compound; symmetry; functional; formation energy [eV/atom]
Mg4La; I4/m, No. 87; MS1; -0.06